| crystal | system | theory | remark | result |
|---|---|---|---|---|
| Ag-doped Σ7 (0001) twist grain boundary of hcp Ru | boundary loaded with 0.75 solute atoms per nm² | PBEsol | the same calculation in r2SCAN missed its lab check | lowest segregation energy E_seg,min with respect to the most stable solute site in bulk Ru (negative if bound) -0.72 eV |
| Cu diffusion along the coincidence interface of Ru(0001) with β-Si3N4(0001) | domain-matched at 25:3 surface unit cells, 30° twist, Si3N4 carrying strains of 2.6% and 2.6% | RPBE | the same calculation in r2SCAN missed its lab check; an idealized interface | segregation energy from the Ru lattice interior, most stable bulk site as reference (negative = stable segregation) -0.94 eV |
| Mg interface diffusion at the Ru(0001) ∥ TiN(111) CSL interface (Ti termination) | domain-matched at 16:13 surface unit cells, 13.9° twist, TiN carrying strains of 0.3% and 0.3% | PBEsol | the same calculation in r2SCAN missed its lab check; an idealized interface | segregation energy from the Ru lattice interior, most stable bulk site as reference (negative = stable segregation) -0.31 eV |
| Si diffusion along the coincidence interface of Ru(0001) with Si-terminated 3C-SiC(111) | domain-matched at 4:3 surface unit cells, 30° twist, SiC carrying strains of 1.4% and 1.4% | RPBE | the same calculation in r2SCAN missed its lab check; an idealized interface | segregation energy from the Ru lattice interior, most stable bulk site as reference (negative = stable segregation) -0.50 eV |
| Ti diffusion along the coincidence interface of Ru(0001) with O-terminated α-quartz SiO2(0001) | domain-matched at 13:4 surface unit cells, 13.9° twist, SiO2 carrying strains of -0.9% and -0.9% | RPBE | the same calculation in r2SCAN missed its lab check; an idealized interface; may depend on the cell's width; metastable, as the host can rebuild around the defect | segregation energy from the Ru lattice interior, most stable bulk site as reference (negative = stable segregation) -2.80 eV |